transition-state theory on rev-vdW-DF2//r²SCAN+rVV10 predicts that the reaction O-H* + RuCp2 → O-Ru(C5H5)* + CpH (RuCp2 = bis(cyclopentadienyl)ruthenium) on (101)-oriented α-cristobalite SiO2 with single ≡Si–OH groups at a surface concentration of 4.9 nm⁻² (10 Pa gas pressure, 1.63 nm² cell) (remark: this method missed its lab check on sticking probabilities) has an activation energy for reaction out of the adsorbed state from the Arrhenius equation at 250 °C of 1.66 eV, a log10(k/s⁻¹) from the adsorbed state at 250 °C of -3.5, a log10 of the reverse rate constant in s⁻¹ at 250 °C of 7.9 and a log10 of the forward turnover frequency in s⁻¹ at 250 °C, neglecting the reverse reaction of -10.3.